When an iridium substitutional on indium (IrIn) in bixbyite indium oxide (charge +1, spin 1/2, on the In site with 6 O at a mean 2.18 Å, about Ci symmetry, nucleus: In with 6 O at 2.11 to 2.22 Å, 3.83 Å from the atom with the most spin, mean of 4 alike) is calculated with PBEsol on HSE06 geometries, the quadrupole coupling eQVzz/h of ¹¹⁵In is -131 MHz and the net spin on the atom (in its Voronoi cell) is 0.001 electrons.